Within PBEsol, Ta4Co6RhCu (Cm) is found to have a shortest Ta nearest-neighbour distance of 2.666 angstrom and a longest center-to-vertex distance in the Ta coordination polyhedron of 2.958 angstrom.

γ-TaNO was studied in PBEsol, where its shortest Ta nearest-neighbour distance equals 1.903 angstrom and its longest center-to-vertex distance in the Ta coordination polyhedron equals 2.320 angstrom.